Simulation summary

When KNa₂FeO₃ in No. 62 is calculated with r2SCAN+U and HSE06, the strongest infrared line wavenumber is 612 cm-1, the IR intensity of the most intense mode is 654 km/mol, the total IR intensity is 2942 km/mol and the largest ωLO among the polar modes is 733 cm-1.